Crystal; Symmetry; Functional; Shear modulus μ [GPa]; Young's modulus of elasticity [GPa]; Poisson's coefficient ν; Density ρ [g/cm3]; Inverse volume compressibility [GPa]; Ranganathan–Ostoja-Starzewski anisotropy index; experimental value
Sr4CrTa3O12; Im-3m; r²SCAN+U; 98.7; 252; 0.28; 7.41; 190; 0.28; -
MnCr2GeS6; R3; r2SCAN; 51.6; 130; 0.26; 3.97; 91.6; 0.16; -
FeAlTeO6; P-31c; r²SCAN+U; 108; 274; 0.26; 5.52; 188; 0.10; -
MnAl2TeO8; Cmmm; r²SCAN+U; 138; 342; 0.24; 5.25; 212; 1.3; -
zinc orthoarsenite; Pbam; r2SCAN; 19.5; 52.2; 0.34; 4.26; 47.3; 0.78; density 4.27 g/cm³ (reinerite, specific gravity)
β-zirconium molybdate; -; r2SCAN; 45.8; 120; 0.31; 4.75; 95.0; 1.5; "density 4.771 g/cm³ (monoclinic, powder, X-ray density, X-ray diffraction); ZrMo2O8 (ε): bulk modulus 74 GPa"
tin sesquiselenide; Pnma; r²SCAN+rVV10; 15.3; 38.8; 0.27; 5.84; 25.4; 1.6; -
trigonal rubidium hexafluorogermanate; -; r2SCAN; 15.4; 39.5; 0.28; 4.23; 29.7; 0.58; -
Sc4RhCu2Zn; R-3m; r2SCAN; 45.0; 118; 0.31; 5.72; 102; 0.28; -
Ca13Nb3Si8O36; P1; r2SCAN; 54.0; 138; 0.28; 3.41; 101; 0.13; -
TiV5; P-1; r2SCAN; 56.3; 149; 0.33; 5.99; 142; 0.40; -
Mg2Au4ZnIn; R-3m; r2SCAN; 19.4; 54.8; 0.41; 12; 102; 13; -